Simulation summary

Task: estimate the r2SCAN result for an O atom (bonded to 1 In, 1 Ga and 1 Zn; 3.24 Å from the defect) at interstitial H (charge -1; as H on metal; nearest metals Zn at 1.7 Å, In at 2.0 Å, Zn at 2.1 Å, Ga at 2.7 Å and Ga at 3.4 Å) in a-InGaZnO4 (cooling rate 270 K/ps) (remark: such values missed their lab check; a learned potential made the glass; usually not the lowest form at this charge).
Answer: quadrupole coupling C_Q of ¹⁷O 4.88 MHz and field-gradient asymmetry η 0.58